Calculated properties

According to scalar-relativistic r²SCAN, an isolated system of one neutral hydrogen atom and one neutral lithium atom (lowest electronic state found, the interaction energy over the bare nuclei's repulsion) (remark: not checked against measurements) has a screening function of the repulsive pair potential at 1.2 Å of -0.0430.
At the B2GP-PLYP-D3(BJ)//ωB97X-D3(BJ) level, dissociative electron attachment to gas-phase RuH2(PF3)2 yielding H⁻ and RuH(PF3)2 (remark: not checked against measurements) shows a thermochemical reaction threshold ΔE(0 K) of 2.37 eV.
According to r²SCAN+rVV10 with PBEsol's Born charges and ε∞, rutile-structured TiO2 with 2 aluminum substituted for titanium and 1 missing oxygen atom per 8 formula units (lowest arrangement found, (001) film at 0% biaxial strain, space group Cm, the ideal rutile cell's axes a ≤ b, single domain at 0 K and fixed strain) (remark: this method missed its lab check; undoped rutile TiO2 comes out much too soft) has a static relative permittivity εr (lowest principal value) of 28.0, an intermediate principal component of the diagonalized static dielectric tensor of 30.2 and a max. principal static k-value of 67.8.
At the HSE06 on r²SCAN geometries level, an H atom (neighbours Ga at 1.64 Å (which has 3 O), Ga at 2.05 Å (3 O); nearest O at 2.56 and 2.73 Å) at an O vacancy holding one H (charge 0; as H on metal; the missing O was bonded to 3 Ga; nearest metals Ga at 1.8 Å, Ga at 2.2 Å, Ga at 2.2 Å, Ga at 3.0 Å and Ga at 3.2 Å) in Ga2O3 in the amorphous state (remark: a learned potential made the glass; this form is never the stable one in HSE06) shows a spin-up minus spin-down s-electron count in the atomic PAW sphere of -0.001 electrons.
According to PBEsol ΔSCF on r²SCAN+rVV10 geometries, a Cl atom (in Cl3OW; bonded to W, and to Ir of the surface; Cl-W 2.37 Å, Cl-surface Ir 2.45 Å) of reacted WOCl4 (split into Cl3OW (on Ir) and Cl (on Ir)) on uncovered (111) face of iridium (coverage 0.98 per nm²) (remark: its lab check passed, but had no case like this; other products may be lower) has a binding energy of the Cl 2p3/2 photoemission line (zero at the Fermi level, calibrated using one measured line) of 198.93 eV.
According to r²SCAN+rVV10, O/graphene (one O atom, pristine free-standing sheet) (remark: r2SCAN+rVV10 missed the one such barrier measured; bonds of the sheet break open) has an energy at the permeation saddle point (free-atom limit taken as zero) of 3.45 eV and an energy relative to ½ O2 (at the transition state for passing through) of 6.26 eV.
According to B2GP-PLYP-D3(BJ)//ωB97X-D3(BJ), the gas-phase ion-pair formation e⁻ + Mo(PF3)2 → Mo(PF3)⁺ + PF3⁻ + e⁻ (remark: not checked against measurements; a ground state's spin is unsure) has a thermochemical reaction threshold ΔE(0 K) of 8.33 eV.
At the r²SCAN level, Al2Y (Fd-3m) (remark: not checked against measurements) shows a resistivity–mean free path product, constant-λ approximation of 17.5 ×10⁻¹⁶ Ω m².
At the ωB97M-V//ωB97X-D3(BJ) level, the gas-phase reaction RuO4 + Si(NH2)4 → RuO3(NHSi(NH2)3)(OH) (second reactant: a molecular model of an amino group; surface modeled: silicon nitride) (remark: not checked against measurements; a species has a lower, rearranged form) shows a H(products) − H(reactants) at 298 K of 88.0 kJ mol⁻¹, a reaction Gibbs energy ΔrG at 100 °C and 1 bar of 139.3 kJ mol⁻¹, a reaction Gibbs energy ΔrG at 200 °C and 1 bar of 154.0 kJ mol⁻¹, a reaction Gibbs energy ΔrG at 300 °C and 1 bar of 168.5 kJ mol⁻¹ and a reaction Gibbs energy ΔrG at 400 °C and 1 bar of 183.0 kJ mol⁻¹.
According to r²SCAN+rVV10//rev-vdW-DF2, adsorbed cyclo-CH(SiCl3)CHCHCHCH on the Si-terminated (210) surface of TiSi (indexed with b < c < a) (remark: the same calculation in rev-vdW-DF2 missed its lab check) has an adsorption energy (negative values indicate binding) of -1.03 eV and a ΔE_form (ref. HCl(g), SiH4(g), CH4(g), H2(g)) of 3.05 eV.
According to HSE06, N on O's site in rutile GeO2 (P42/mnm) (charge 0, spin 1/2, about C2v symmetry, nucleus: Ge with 5 O at 1.88 to 1.89 Å and 1 N at 1.93 Å, 1.93 Å from the atom with the most spin) (remark: the isotropic part lacks core polarization) has an isotropic hyperfine coupling A_iso of the ⁷³Ge nucleus of 15.1 MHz and an anisotropic ⁷³Ge hyperfine coupling constant b (A∥ = a + 2b) of 0.45 MHz.
At the ωB97M-V//ωB97X-D3(BJ) level, the gas-phase dissociative electron attachment e⁻ + Me2C=CH2 → CH3C(CH2)2 + H⁻ (parent molecule: isobutene) (remark: not checked against measurements) shows a thermochemical reaction threshold ΔE(0 K) of 3.00 eV.
At the HSE06 level, migration of the N interstitial in HfO2 (No. 29) (path: the lowest for long-range travel along one line, charge -3) (remark: depends on the cell's size; not checked against measurements) shows a migration barrier of 1.43 eV.
At the r²SCAN with spin–orbit coupling level, TaBe3 (R-3m) (r2SCAN structure) shows a ρλ along the a axis at constant λ of 17.6 ×10⁻¹⁶ Ω m², a c-axis ρ₀λ figure of merit in the constant-mean-free-path approximation of 21.7 ×10⁻¹⁶ Ω m² and a ρλ product (constant mean free path, from the direction-averaged conductivity) of 18.8 ×10⁻¹⁶ Ω m².
At the optB88-vdW//rev-vdW-DF2 level, the surface reaction CH4(a) → CH3(a) + H(a) on Mo(110) at a pre-existing CH3 coverage of 7.1 nm⁻² (1.12 nm² cell) (remark: the same calculation in rev-vdW-DF2 missed its lab check on clean surfaces' barriers; the layer rearranges into a higher form than its reference, and a lower one may exist) shows an Ea from the adsorbed reactant of 1.17 eV, an ETS − E(separately adsorbed products) of 1.05 eV, a transition-state energy relative to the gas-phase reactant of 1.09 eV and a difference in gas-referenced transition-state energy between the covered and clean surfaces (covered − clean) of 0.45 eV.
According to ωB97M-V/SMD//B3LYP-D4, the intermediate in the aqueous oxidation of the Si-Sn bond of SiF3-SnH3 (a cluster model of SiGeSn) by peracetic acid (3 further explicit waters, etchant at 1 mol/L, multistep oxidation; at this point: adduct) has a Wiberg bond index of the Si–Sn bond to the leaving group of 0.83, an intrinsic atomic orbital (IAO) charge on the Si center of 1.62 e, a q_IAO(leaving Sn) of 0.40 e and a Wiberg bond index (WBI) for the new Si-O bond of 0.52.